Calculated properties

1. fcc Rh Σ5(001) twist GB with Mn solute, sitting substitutionally on Rh positions, solute excess counted as 2.77 solute atoms per nm²: PBEsol μ(Mn solute) 3.52 μ_B